Calculated properties

crystal; system; method; remark; result
amorphous In-Ga-Zn oxide (In:Ga:Zn = 1:3:6); "O atom (bonded to 2 Ga and 1 Zn; 2.77 Å from the defect) at interstitial H (charge +1; as a hydroxyl; nearest metals Ga at 2.3 Å, Zn at 2.5 Å, In at 2.6 Å, In at 2.9 Å and Ga at 2.9 Å)"; r2SCAN; "such values missed their lab check; a learned potential made the glass"; "C_Q(¹⁷O) 5.68 MHz; quadrupolar asymmetry parameter ηQ 0.18"
amorphous InGaZnO4 of low density (4.75 g/cm³); "O atom (bonded to 1 In, 1 Ga and 1 Zn; 2.74 Å from the defect) at interstitial H (charge +1; as a hydroxyl; nearest metals In at 2.5 Å, In at 2.6 Å, In at 2.7 Å, Zn at 2.9 Å and Ga at 3.2 Å)"; r2SCAN; "such values missed their lab check; a learned potential made the glass"; "C_Q(¹⁷O) 5.47 MHz; quadrupolar asymmetry parameter ηQ 0.54"
amorphous In-Ga-Zn oxide (In:Ga:Zn = 2:2:1); O atom (bonded to 3 In at 2.08 to 2.13 Å), defect-free, quenched sample 1; r2SCAN; "such values missed their lab check; a learned potential made the glass"; "C_Q(¹⁷O) 5.21 MHz; quadrupolar asymmetry parameter ηQ 0.34"
non-crystalline In–Ga–Zn oxide with [In]:[Ga]:[Zn] = 4:1:1; "O atom (bonded to 3 In and 1 Zn; 2.88 Å from the defect) at an O vacancy holding two H (charge 0; as two H on metals; the missing O was bonded to 3 In and 1 Zn; nearest metals In at 2.1 Å, In at 2.1 Å, In at 2.1 Å, In at 3.3 Å and In at 3.8 Å)"; LAK on r2SCAN geometries; "such values missed their lab check; a learned potential made the glass; includes a lasting rearrangement of the glass"; C_Q(¹⁷O) 4.40 MHz
amorphous In-Ga-O with In:Ga = 1:2; "O atom (bonded to 3 Ga; 3.71 Å from the defect) at interstitial H (charge +1; as a hydroxyl; nearest metals Ga at 2.3 Å, In at 2.5 Å, In at 2.5 Å, Ga at 2.7 Å and Ga at 2.9 Å)"; LAK on r2SCAN geometries; "such values missed their lab check; a learned potential made the glass"; C_Q(¹⁷O) 5.19 MHz
amorphous In-Ga oxide (In:Ga = 1:5); "O atom (bonded to 3 Ga; 3.00 Å from the defect) at interstitial H (charge +1; as a hydroxyl; nearest metals Ga at 2.4 Å, Ga at 2.5 Å, In at 2.7 Å, Ga at 2.8 Å and Ga at 3.0 Å)"; LAK on r2SCAN geometries; "such values missed their lab check; a learned potential made the glass"; C_Q(¹⁷O) 5.08 MHz
amorphous In-Ga-O with In:Ga = 3:1; "O atom (bonded to 2 In and 1 Ga; 3.54 Å from the defect) at interstitial H (charge -1; as a hydroxyl; nearest metals In at 2.7 Å, In at 2.7 Å, In at 2.7 Å, Ga at 2.8 Å and In at 3.2 Å)"; HSE06 on r2SCAN geometries; "such values missed their lab check; a learned potential made the glass; metals trap two of the electrons, and in HSE06 such forms are almost never as stable as charge +1; includes a lasting rearrangement of the glass"; C_Q(¹⁷O) 5.48 MHz
amorphous Ga-Zn-O with Ga:Zn = 1:1; "O atom (bonded to 1 Ga and 2 Zn; 3.94 Å from the defect) at interstitial H (charge +1; as a hydroxyl; nearest metals Zn at 2.4 Å, Zn at 2.4 Å, Zn at 2.5 Å, Ga at 2.6 Å and Ga at 2.7 Å)"; r2SCAN; "such values missed their lab check; a learned potential made the glass; includes a lasting rearrangement of the glass"; "C_Q(¹⁷O) 5.24 MHz; quadrupolar asymmetry parameter ηQ 0.35"
non-crystalline In–Ga–Zn oxide with [In]:[Ga]:[Zn] = 2:1:2; "O atom (bonded to 1 In, 2 Ga and 1 Zn; to 2 Ga and 1 Zn without the defect; 3.50 Å from the defect) at an O vacancy (charge 0; the missing O was bonded to 1 In, 1 Ga and 1 Zn; nearest metals Zn at 1.7 Å, In at 1.8 Å, Ga at 2.4 Å, Zn at 2.9 Å and In at 3.2 Å)"; r2SCAN; "such values missed their lab check; a learned potential made the glass"; "C_Q(¹⁷O) -2.38 MHz; quadrupolar asymmetry parameter ηQ 0.42"
amorphous In-Ga-Zn oxide (In:Ga:Zn = 1:3:2); O atom (bonded to 2 Ga and 1 Zn at 1.82 to 1.92 Å), defect-free, quenched sample 5; HSE06 on r2SCAN geometries; "such values missed their lab check; a learned potential made the glass"; C_Q(¹⁷O) 4.85 MHz
amorphous In-Ga-O with In:Ga = 1:1; "O atom (bonded to 3 In and 1 Ga; 3.41 Å from the defect) at interstitial H (charge -1; as a hydroxyl; nearest metals In at 2.7 Å, In at 2.7 Å, Ga at 2.9 Å, In at 3.0 Å and In at 3.0 Å)"; HSE06 on r2SCAN geometries; "such values missed their lab check; a learned potential made the glass; metals trap two of the electrons, and in HSE06 such forms are almost never as stable as charge +1"; C_Q(¹⁷O) -1.84 MHz
amorphous In-Zn-O with In:Zn = 1:2; "O atom (bonded to 1 In and 3 Zn; 3.14 Å from the defect) at an O vacancy (charge +2; the missing O was bonded to 1 In and 3 Zn; nearest metals In at 2.3 Å, Zn at 2.4 Å, Zn at 2.5 Å, Zn at 2.7 Å and Zn at 3.3 Å)"; LAK on r2SCAN geometries; "such values missed their lab check; a learned potential made the glass; the sign means little, as η is near 1"; C_Q(¹⁷O) -2.90 MHz
amorphous In-Ga-Zn oxide (In:Ga:Zn = 1:1:2); "O atom (neighbours Ga at 1.80 Å (which has 4 O), Ga at 1.86 Å (4 O), Zn at 1.96 Å (4 O); 3.42 Å from the defect) at interstitial H (charge -1; as H on metal; nearest metals Zn at 1.7 Å, Zn at 1.8 Å, Ga at 2.2 Å, Zn at 2.9 Å and Zn at 3.1 Å)"; LAK on r2SCAN geometries; "such values missed their lab check; a learned potential made the glass; usually not the lowest form at this charge; includes a lasting rearrangement of the glass"; "C_Q(¹⁷O) 4.07 MHz; quadrupolar asymmetry parameter ηQ 0.87"
non-crystalline In–Ga–Zn oxide with [In]:[Ga]:[Zn] = 4:2:3; "O atom (bonded to 2 In and 2 Zn; 3.49 Å from the defect) at interstitial H (charge +1; as a hydroxyl; nearest metals Zn at 2.5 Å, In at 2.6 Å, Ga at 2.6 Å, In at 3.3 Å and Ga at 3.4 Å)"; r2SCAN; "such values missed their lab check; a learned potential made the glass; includes a lasting rearrangement of the glass"; "C_Q(¹⁷O) 1.32 MHz; quadrupolar asymmetry parameter ηQ 0.57"
amorphous In-Zn oxide (In:Zn = 5:1); "O atom (bonded to 3 In and 1 Zn; 3.27 Å from the defect) at an O vacancy holding one H (charge +1; as H on metal; the missing O was bonded to 4 In and 1 Zn; nearest metals Zn at 1.9 Å, In at 2.4 Å, In at 2.6 Å, In at 2.8 Å and In at 2.8 Å)"; HSE06 on r2SCAN geometries; "such values missed their lab check; a learned potential made the glass"; C_Q(¹⁷O) -1.75 MHz
amorphous In-Zn-O with In:Zn = 2:1; O atom (bonded to 4 In at 2.06 to 2.23 Å), pristine, quenched model 1; r2SCAN; "such values missed their lab check; a learned potential made the glass"; "C_Q(¹⁷O) -2.33 MHz; quadrupolar asymmetry parameter ηQ 0.29"